orthorhombic KNiPuS3 (Cmcm) / r²SCAN / occupied Pu 5f band centre relative to the VBM: -1.36 eV / 3p-projected electron count per S site in the occupied bands: 4.6 / occupied S 3p band centre relative to the VBM: -3.23 eV
trigonal Cs3Ca2PbI9 (P-3m1) / r²SCAN+rVV10 / occupied I 5p band centre relative to the VBM: -1.09 eV